DFT results

crystal	space group	functional	result
Ba₃CeNp₂O₉	P-3m1	r2SCAN+U	neptunium 6d occupation number per atom 1.5; DOS-weighted average of E − E_VBM over occupied Np 6d states -4.17 eV; neptunium 5f occupation number per atom 3.8; DOS-weighted average of E − E_VBM over occupied Np 5f states -0.89 eV; oxygen 2p occupation number per atom 4.8; DOS-weighted average of E − E_VBM over occupied O 2p states -3.30 eV
Ce₂W₂N₅H	Amm2	r2SCAN	nitrogen 2p occupation number per atom 4.0; band center ε_2p − EF of occupied N states -4.41 eV; hydrogen 1s occupation number per atom 1.2; band center ε_1s − EF of occupied H states -6.12 eV
Tl₅PaSe₅	C2/m	r2SCAN+rVV10	selenium 4p occupation number per atom 4.4; DOS-weighted average of E − E_VBM over occupied Se 4p states -1.95 eV
La₂RhPt₃Al₄	P-4m2	r2SCAN	lanthanum 5d occupation number per atom 2.1; band center ε_5d − EF of occupied La states -2.69 eV; lanthanum 4f occupation number per atom 0.2; band center ε_4f − EF of occupied La states -2.16 eV; rhodium 4d occupation number per atom 8.5; band center ε_4d − EF of occupied Rh states -2.74 eV
TiCoCuSn	F-43m	r2SCAN	titanium 3d occupation number per atom 3.0; DOS-weighted average of E − E_VBM over occupied Ti 3d states -2.10 eV; cobalt 3d occupation number per atom 8.0; DOS-weighted average of E − E_VBM over occupied Co 3d states -1.88 eV; copper 3d occupation number per atom 9.7; DOS-weighted average of E − E_VBM over occupied Cu 3d states -3.79 eV
Co₂In₂O₇	I4₁/amd	r2SCAN+U	oxygen 2p occupation number per atom 4.9; DOS-weighted average of E − E_VBM over occupied O 2p states -3.00 eV
La₃FeO₇	Cmcm	r2SCAN+U	oxygen 2p occupation number per atom 4.8; band center ε_2p − EF of occupied O states -1.74 eV
TlEuI3	Cmcm	r2SCAN+rVV10	thallium 6s occupation number per atom 2.0; DOS-weighted average of E − E_VBM over occupied Tl 6s states -6.16 eV; thallium 6p occupation number per atom 0.9; europium 5d occupation number per atom 1.3; europium 4f occupation number per atom 7.0; DOS-weighted average of E − E_VBM over occupied Eu 4f states -0.08 eV
Sc₆Mg₅Sb	Cmmm	r2SCAN	scandium 3d occupation number per atom 2.1; band center ε_3d − EF of occupied Sc states -1.10 eV; antimony 5s occupation number per atom 1.6; band center ε_5s − EF of occupied Sb states -10.23 eV; antimony 5p occupation number per atom 4.1; band center ε_5p − EF of occupied Sb states -3.54 eV
TaNi₂Ir	P4/mmm	r2SCAN	tantalum 5d occupation number per atom 4.0; band center ε_5d − EF of occupied Ta states -4.22 eV; nickel 3d occupation number per atom 8.8; band center ε_3d − EF of occupied Ni states -2.58 eV; iridium 5d occupation number per atom 8.0; band center ε_5d − EF of occupied Ir states -4.10 eV
ZrNi₅Zn₇	Imm2	r2SCAN	zirconium 4d occupation number per atom 3.5; band center ε_4d − EF of occupied Zr states -2.40 eV; nickel 3d occupation number per atom 9.0; band center ε_3d − EF of occupied Ni states -1.94 eV; zinc 3d occupation number per atom 10; band center ε_3d − EF of occupied Zn states -7.49 eV
La₂Mn₂Co₁₅	R-3m	r2SCAN	cobalt 3d occupation number per atom 7.8; band center ε_3d − EF of occupied Co states -2.68 eV
Ti₁₀Ge₃Sb₃	P-62m	r2SCAN	antimony 5s occupation number per atom 1.5; band center ε_5s − EF of occupied Sb states -10.70 eV; antimony 5p occupation number per atom 3.7; band center ε_5p − EF of occupied Sb states -4.08 eV
Y₃Co₄Ge₁₃	Pm-3n	r2SCAN	yttrium 4d occupation number per atom 2.2; band center ε_4d − EF of occupied Y states -3.63 eV; cobalt 3d occupation number per atom 8.0; band center ε_3d − EF of occupied Co states -2.14 eV; germanium 4s occupation number per atom 1.5; band center ε_4s − EF of occupied Ge states -8.49 eV
Cr₅MnSi₂	P-4m2	r2SCAN	chromium 3d occupation number per atom 5.3; band center ε_3d − EF of occupied Cr states -2.51 eV; manganese 3d occupation number per atom 5.9; band center ε_3d − EF of occupied Mn states -2.75 eV; silicon 3p occupation number per atom 3.0; band center ε_3p − EF of occupied Si states -4.50 eV
K2TlBiI6	R3	r2SCAN+rVV10	potassium 3p occupation number per atom 6.0; DOS-weighted average of E − E_VBM over occupied K 3p states -13.31 eV; thallium 6s occupation number per atom 1.9; DOS-weighted average of E − E_VBM over occupied Tl 6s states -4.22 eV; thallium 6p occupation number per atom 1.0; bismuth 6s occupation number per atom 2.0
La₆Au₂Zn	Immm	r2SCAN	zinc 3d occupation number per atom 9.9; band center ε_3d − EF of occupied Zn states -7.07 eV
Ca2AuSb	P4/mmm	r2SCAN+rVV10	gold 5d occupation number per atom 9.9; band center ε_5d − EF of occupied Au states -4.44 eV; antimony 5s occupation number per atom 1.8; band center ε_5s − EF of occupied Sb states -9.36 eV; antimony 5p occupation number per atom 4.6; band center ε_5p − EF of occupied Sb states -2.39 eV
C-type Yb₂Si₂O₇	-	r2SCAN	ytterbium 5d occupation number per atom 1.1; DOS-weighted average of E − E_VBM over occupied Yb 5d states -3.13 eV; ytterbium 4f occupation number per atom 13; DOS-weighted average of E − E_VBM over occupied Yb 4f states -1.23 eV; silicon 3p occupation number per atom 0.9; DOS-weighted average of E − E_VBM over occupied Si 3p states -4.34 eV
LaZn3Al	Cmme	r2SCAN	aluminum 3p occupation number per atom 2.9; band center ε_3p − EF of occupied Al states -2.67 eV
Sc3Mg2Rh	Cmmm	r2SCAN	scandium 3d occupation number per atom 2.0; band center ε_3d − EF of occupied Sc states -1.61 eV; rhodium 4d occupation number per atom 8.4; band center ε_4d − EF of occupied Rh states -2.88 eV
Ti₃Fe₅	P4/mmm	r2SCAN	titanium 3d occupation number per atom 2.9; band center ε_3d − EF of occupied Ti states -1.86 eV; iron 3d occupation number per atom 6.8; band center ε_3d − EF of occupied Fe states -2.20 eV
Er(OH)₂Cl	P2₁/m	r2SCAN+rVV10	chlorine 3p occupation number per atom 5.5; DOS-weighted average of E − E_VBM over occupied Cl 3p states -1.47 eV
LaCuZn	C2/m	r2SCAN	zinc 3d occupation number per atom 9.9; band center ε_3d − EF of occupied Zn states -7.33 eV
LaAu2Sn2	P4/nmm	r2SCAN	lanthanum 5d occupation number per atom 2.1; band center ε_5d − EF of occupied La states -2.36 eV; lanthanum 4f occupation number per atom 0.2; band center ε_4f − EF of occupied La states -1.58 eV; gold 5d occupation number per atom 9.6; band center ε_5d − EF of occupied Au states -5.22 eV
Rb₂AlNp₃O₁₂	C2/m	r2SCAN+U	neptunium 5f occupation number per atom 3.5; DOS-weighted average of E − E_VBM over occupied Np 5f states -1.70 eV; oxygen 2p occupation number per atom 4.6; DOS-weighted average of E − E_VBM over occupied O 2p states -2.25 eV
C₁₂H₃₂N₂O₉	C2	r2SCAN+rVV10	nitrogen 2p occupation number per atom 3.9; DOS-weighted average of E − E_VBM over occupied N 2p states -7.00 eV
Ti₂TeS₆	C2/m	r2SCAN+rVV10	titanium 3d occupation number per atom 2.6; DOS-weighted average of E − E_VBM over occupied Ti 3d states -3.26 eV; tellurium 5s occupation number per atom 1.9; DOS-weighted average of E − E_VBM over occupied Te 5s states -11.79 eV; tellurium 5p occupation number per atom 3.0; sulfur 3p occupation number per atom 4.5
Ca₂LaMn₂O₇	I4/mmm	r2SCAN+U	oxygen 2p occupation number per atom 5.1; band center ε_2p − EF of occupied O states -4.01 eV
CsRb₂ZnF₆	P2₁/c	r2SCAN	fluorine 2p occupation number per atom 5.7; band center ε_2p − EF of occupied F states -1.73 eV
C₈H₂₄Cl₂CuN₄O₈	P-1	r2SCAN+rVV10	carbon 2p occupation number per atom 3.0; DOS-weighted average of E − E_VBM over occupied C 2p states -5.80 eV; oxygen 2p occupation number per atom 4.7; DOS-weighted average of E − E_VBM over occupied O 2p states -4.33 eV; chlorine 3p occupation number per atom 1.4; DOS-weighted average of E − E_VBM over occupied Cl 3p states -8.87 eV
Mg₄PdGa	I422	r2SCAN	palladium 4d occupation number per atom 9.6; band center ε_4d − EF of occupied Pd states -3.62 eV; gallium 4s occupation number per atom 1.5; band center ε_4s − EF of occupied Ga states -6.98 eV; gallium 4p occupation number per atom 3.5; band center ε_4p − EF of occupied Ga states -2.93 eV